Calculated properties

According to HSE06, S substituting for N neighboring Li substituting for Al (SN–LiAl) in wurtzite aluminum nitride (charge +1, spin 1, about Cs symmetry, nucleus: S with 3 Al at 2.22 to 2.25 Å and 1 Li at 2.27 Å, part of the defect, 3.03 Å from the atom with the most spin) (remark: the isotropic part lacks core polarization) has a ³³S principal hyperfine coupling constant of smallest magnitude of 19.8 MHz, a ³³S principal hyperfine coupling constant of intermediate magnitude of 23.4 MHz and a ³³S principal hyperfine coupling constant of largest magnitude of 35.4 MHz.